First-principles data

Compound & Case & Theory & Remark & Result \\
\hline
hydroxyl-covered ($\bar{1}$11) face of monoclinic-phase HfO$_2$ with 2.3 singly coordinated and 2.3 bridging OH species per nm² & reaction O-H* + HfCp(NMe2)3 → O-Hf(C5H5)(NMe2)2* + HNMe2 (HfCp(NMe2)3 = (cyclopentadienyl)tris(dimethylamido)hafnium), 1.31 nm² supercell, gas pressure 10 Pa & transition-state theory on rev-vdW-DF2//r2SCAN+rVV10 & this method missed its lab check on sticking probabilities; a lower path may exist & log10 of the net rate per site in s⁻¹ at 150 °C, ignoring competing reactions 4.1; log10 of the net rate per site in s⁻¹ at 250 °C, ignoring competing reactions 3.9; log10 of the net rate per site in s⁻¹ at 350 °C, ignoring competing reactions 3.0; log10 of the net rate per site in s⁻¹ at 450 °C, ignoring competing reactions 2.1 \\
amorphous Si$_3$N$_4$ surface with 4.3 NH$_2$ nm⁻² and 4.3 NH nm⁻² & reaction [C7H5O2]* + Hf(NMe2)4 → NMe2* + [C7H5O2]Hf(NMe2)3 (Hf(NMe2)4 = tetrakis(dimethylamido)hafnium) at a full inhibitor layer of benzoic acid (bound by PhCOOH + NH2* → C7H5O2* + NH3; 4.3 per nm²), lateral cell area: 1.16 nm² & r2SCAN+rVV10 & not checked against measurements; from a constrained structure, not a true saddle; its edge-sharing tetrahedra may be unusually reactive; one patch of a glass that a learned potential made; the slab has a lower form & ΔE‡ relative to the separated reactants 8.86 eV; activation energy E$_a$ referenced to the adsorbed state 9.62 eV \\